Calculated properties

Formula & Space group & Functional & Result \\
\hline
SnAu₅Ge & P4/mmm & r2SCAN & nearest-neighbour Au–Ge distance 2.66 Å; nearest-neighbour Au–Au distance 2.95 Å; nearest-neighbour Au–Sn distance 2.96 Å \\
InTiZr₃ & Cmcm & r2SCAN & V/N 21.7 Å^3/atom \\
FeICl₅ & C2/c & r²SCAN+U+rVV10 & nearest-neighbour Fe–Cl distance 2.16 Å; nearest-neighbour I–Cl distance 2.57 Å \\
Na2NpTiO6 & P4mm & r²SCAN shifted to the HSE06 gap & zero-frequency electronic refractive index 2.09; ε_inf 4.36; index of refraction at 589 nm 2.16; birefringence Δn at long wavelengths 0.002; 589 nm birefringence 0.001; Abbe number Vd 20 \\
NaBr·2H₂O & P2₁/c & r²SCAN+rVV10 shifted to the HSE06 gap & direct absorption onset at α = 1 μm⁻¹ 5.78 eV; computed absorption onset relative to the band gap 0.05 eV; direct absorption onset at α = 10 μm⁻¹ 6.43 eV; α at 589 nm (direct transitions only) 0.00 per μm; ideal solar cell efficiency η (thickness L = 0.5 μm, direct absorption) 0.0 % \\
AlCs₃O₃ & P2₁/c & r2SCAN & C11 51.2 GPa; C12 25.5 GPa; C13 12.6 GPa; C22 29.9 GPa; C23 15.8 GPa; C33 54.7 GPa \\
Ga₃MnLa₃ & C2/m & r2SCAN & nearest-neighbour Ga–Ga distance 2.63 Å; nearest-neighbour Mn–Ga distance 2.67 Å; nearest-neighbour La–Ga distance 3.22 Å \\
ErAsSe & Pnma & r2SCAN & erbium 5d density of states at the Fermi energy per eV per erbium atom 0.002; arsenic 4s density of states at the Fermi energy per eV per arsenic atom 0.003; arsenic 4p density of states at the Fermi energy per eV per arsenic atom 0.016; selenium 4p density of states at the Fermi energy per eV per selenium atom 0.002 \\
In₅CuTe₈ & C2 & r²SCAN+rVV10 & VBM-referenced center of mass of the occupied Te 5s partial DOS -11.22 eV; occupation n_5p per Te atom 4.3; VBM-referenced center of mass of the occupied Te 5p partial DOS -2.73 eV \\
ZnSc₂B₂ & Cmmm & r2SCAN & C44 117 GPa; C55 130 GPa; C66 113 GPa \\
BaCoCm2S5 & I4/mcm & r²SCAN shifted to the HSE06 gap & index of refraction at 589 nm for light polarized perpendicular to the c-axis 2.79; refractive index along the c axis at 589 nm 3.03 \\
Al₂Sr₂BaAs₄ & C2/m & r²SCAN+rVV10 & mh* (9° from c) 0.30 m_0; m*h,b 0.54 m_0; hole effective mass at 9° from the normal to the bc plane 1.2 m_0 \\
Ga₃Pt₁₂Fe & P4/mmm & r2SCAN & E_f -0.42 eV per atom \\
Au₄Y₃Si₄ & Immm & r2SCAN & DOS at EF 0.31 per eV per atom \\
Zn₉Ir₃Sr₂ & C2/c & r2SCAN & DOS at EF 0.43 per eV per atom \\
AlZn₅Pd₄ & C2/m & r2SCAN & V/N 14.0 Å^3/atom \\
C₁₀H₁₈CdN₄O₈ & C2/m & r²SCAN+rVV10 & hydrostatic pressure coefficient of the energy gap -103 meV/GPa; computed dE_g/d ln V 2.06 eV; computed logarithmic volume derivative of the minimum direct bandgap 1.60 eV; bulk modulus −V(∂P/∂V) 19.9 GPa \\
Y3RhGe3 & C2/m & r2SCAN & free-carrier plasma energy without interband screening 2.30 eV; minimum unscreened ħω_p over polarizations 2.15 eV; lowest plasmon energy ħω_pl 15.38 eV; αs (opaque sample) 52 %; light transmittance τv of a 10 nm layer 32 %; hyperbolic bandwidth 0.00 eV \\
C₁₈H₁₀Cl₂N₂O₂ & P1̄ & r²SCAN+rVV10 shifted to the HSE06 gap & zero-frequency electronic refractive index 2.11; ε_inf 4.47; index of refraction at 589 nm 2.74; birefringence Δn at long wavelengths 0.926; 589 nm birefringence 2.259; direct absorption onset at α = 1 μm⁻¹ 1.82 eV \\
W₂CuBiO₈ & P1̄ & r2SCAN & Pugh's ratio B/G 2.00; longitudinal acoustic velocity 4.35 km s⁻¹; transverse sound velocity 2.38 km s⁻¹; average acoustic velocity 2.66 km s⁻¹; TD 334 K; theoretical minimum κL 0.90 W/(m K) \\
Mn₂CuCl₆ & C2/m & r²SCAN+U+rVV10 & mean sphere-integrated spin moment per Cu atom 0.50 μB; mean sphere-integrated spin moment per Mn atom 4.40 μB \\
NbFeSn & F-43m & r2SCAN & plasma energy 3.41 eV; Fermi velocity vF (rms) 4.86 ×10⁵ m/s; resistivity–mean free path product (ρλ) 21.1 ×10⁻¹⁶ Ω m²; current spin polarization -100 % \\
AlFe₄V₃ & Pmmm & r2SCAN & E_f -0.10 eV per atom \\
BaScCr2O8 & P-3m1 & r²SCAN+U & plasma energy 0.81 eV; Fermi velocity vF (rms) 0.96 ×10⁵ m/s; resistivity–mean free path product (ρλ) 80.4 ×10⁻¹⁶ Ω m²; ħω_p,min 0.33 eV; plasma frequency along the direction where it is highest 0.97 eV; product of resistivity and electron mean free path along the most favourable axis 58.3 ×10⁻¹⁶ Ω m² \\